Formula & Space group & System & Theory & Remark & Result \\
\hline
isolated slab with 8 metal-atom layers built from bulk ferroelectric Pca21 ZrO₂ in the (011) orientation & - & polar axis: c, adsorbed H₂O: 3 per face, cell area: 38 Å² & one-shot HSE06 on r²SCAN+rVV10 orbitals and geometries & not checked against measurements; includes the effect of the field from its faces' net charge & excess energy per surface area (mean of both faces, relative to the crystal and free H2O at 0 K) 0.056 J/m²; energy relative to the bulk monoclinic (P21/c) phase and free H2O at 0 K 78.9 meV per cation \\
reaction TiNF* + H* → TiN* + HF* on N/Ti-terminated TiN(100) & - & - & harmonic transition-state theory on r²SCAN+rVV10//rev-vdW-DF2 & the same calculation in rev-vdW-DF2 missed its lab check on barriers; freeing the products takes more than this barrier; a reactant or product has no intact minimum & log10 of the forward rate constant in s⁻¹ (200 °C, per site at unit coverages) -12.1; log10 of the forward rate constant in s⁻¹ (300 °C, per site at unit coverages) -7.7; log10 of the forward rate constant in s⁻¹ (400 °C, per site at unit coverages) -4.6 \\
structurally rearranged, initially clean (001) face of monoclinic HfO₂ that has adsorbed 5.7 HF molecules per square nanometer & - & removal of one surface atom as HfF4(g), cell area 1.05 nm² & RPBE//r²SCAN+rVV10 & not checked against measurements; a rebuilt layer, which a real surface needn't reach; an upper bound & removal energy (at the easiest site found, with any ligands taken from the surface) 2.74 eV \\
titanium aluminide & P4/mmm & free-standing 0.6 nm diameter [110] nanowire, indices of the four-atom cell, 5 atoms per repeat, as Al3Ti2 & r2SCAN & this method missed its lab check on elements' work functions; magnetic here, unlike the bulk, perhaps spuriously & work function 4.20 eV \\
zinc-blende boron phosphide & F4̄3m & chlorine replacing phosphorus (Cl_P) & G0W0 from r²SCAN + r²SCAN relaxation energies & not converged with the cell's size; not checked against measurements & transition level above valence band (+2/+1) 0.82 eV; transition level above valence band (+1/0) 1.60 eV \\
Ir(111)-(2×2)-O (θ = 1/4, fcc sites) & - & Cl atom (bonded to Si, and to Ir of the surface; one of 2 alike) of intact adsorbed SiHCl3, 0.98 nm⁻² coverage & RPBE ΔSCF on r²SCAN+rVV10 geometries & not checked against measurements; partly dissociated, with a bond stretched by over 18%; at best metastable, as a reacted form is lower & core-level Cl 2p3/2 binding-energy shift (relative to Cl bonded to Si in gaseous SiHCl3, after adding the adsorbate-free surface's work function) -2.91 eV \\
rearrangement of surface-bound C6 from its cyclic to its open-chain isomer on the Si-terminated (101̄2) facet of NbSi₂ & - & chain-C6: a chain of bare carbon atoms, ring-C6: a ring of bare carbon atoms & harmonic transition-state theory on RPBE//rev-vdW-DF2 & the surface itself rearranges & log10 of the forward rate constant in s⁻¹ (200 °C) 8.7; log10 of the forward rate constant in s⁻¹ (300 °C) 9.5; log10 of the forward rate constant in s⁻¹ (400 °C) 10.1; log10 of the backward rate constant in s⁻¹ (300 °C) 2.0 \\
InGaZnO₄ in the amorphous state & - & Zn atom (bonded to 4 O; 3.92 Å from the defect) at an O vacancy (charge 0; the missing O was bonded to 2 In and 1 Zn; nearest metals In at 1.8 Å, In at 1.8 Å, Zn at 2.9 Å, Zn at 3.4 Å and Ga at 3.6 Å) & LAK on r²SCAN geometries & such values missed their lab check; a learned potential made the glass & quadrupole coupling C_Q of ⁶⁷Zn 27.9 MHz \\